Formula & Space group & System & Functional & Remark & Result \\
\hline
4H-CSi & P63mc, No. 186 & complex formed by O substituting for C and H in an interstitial position, 4H polytype, charge 0, spin 1/2, on the quasi-cubic site of C, about C1 symmetry, nucleus: Si with 4 C at 1.88 to 1.89 Å, 2.96 Å from the atom with the most spin & DD-PBE0 on HSE06 geometries & this charge is never the stable one & Voronoi spin population of the atom 0.033 electrons \\
Si & - & substitutional Ni, charge +1, spin 1/2, about C3v symmetry, nucleus: Si with 1 Ni at 2.29 Å and 3 Si at 2.35 to 2.39 Å, 2.29 Å from the atom with the most spin, mean of 3 alike & DFT-HSE06 & sensitive to the k-mesh & Voronoi spin population of the atom 0.029 electrons; local s-channel spin population (PAW-sphere projection) 0.001 electrons; local p-channel spin population (PAW-sphere projection) 0.005 electrons; d-orbital spin population in the atom's PAW sphere 0.003 electrons \\
monoclinic HfO2 & P21/c & Si on Hf's site next to a vacancy of O, charge +1, spin 1/2, on the O site with 3 Hf at a mean 2.08 Å, about C1 symmetry, nucleus: Hf with 6 O at 2.02 to 2.24 Å, with the most spin & DD-PBE0 on HSE06 geometries & this charge is never the stable one & Voronoi spin population of the atom 0.317 electrons \\